{"compound": "INT1 of H2O2 oxidation of the Ga-P bond in the GaP cluster model Ga(OH)2(H2O)-PH2 in water", "system": "no further explicit waters, etchant at 1 mol/L, multistep oxidation; at this point: with the bond whole and a new group other than water on the metal", "method": "B3LYP-D4/C-PCM", "r(Ga–P_leaving) [Å]": 2.330}